We ran RPBE on rescaled r²SCAN geometries on a free-standing 1.4 nm thick (11-20) film of Al3Ni2 (No. 164) (7 atomic layers) (remark: not checked against measurements) and found that its excess energy with respect to bulk at 0 K is 0.190 eV per atom and its excess energy normalized by the nominal surface area at 0 K is 1.53 J/m². When the first transition state in the aqueous oxidation of the Si-H bond of Si(SiH3)3-H (a cluster model of silicon) by HO2⁻ (1 further explicit water, etchant at 1 mol/L, multistep oxidation; at this point: Si-O forms) is calculated with B3LYP-D4/C-PCM, the internuclear distance of the scissile Si–H bond to the leaving group is 1.539 Å, the imaginary frequency magnitude is 76 cm-1, the r(Si–O, forming) is 2.217 Å and the ∠(incoming group···central atom–leaving group) is 176 deg.